First-principles data

Compound	Case	Theory	Remark	Log10 of the uptake rate on Ru(0001) over that on chlorinated cristobalite (150 °C)	Log10 of the uptake rate on Ru(0001) over that on chlorinated cristobalite (250 °C)	Log10 of the uptake rate on Ru(0001) over that on chlorinated cristobalite (350 °C)
bare Ru(0001) versus α-cristobalite SiO2(101) with 4.9 Cl per nm²	initial uptake of tricarbonyl(trimethylenemethane)ruthenium after the inhibitor aniline (100 Pa; a layer with a one-molecule gap in each cell wherever it stays), precursor at 10 Pa	transition-state theory on rev-vdW-DF2//r2SCAN+rVV10 (no better than guessing on published processes)	this method missed its lab check on sticking probabilities; first steps on ideal surfaces, not a film's selectivity; this approach missed its lab check on selectivity; uptake on Ru(0001) may be too high	21.4	17.9	15.5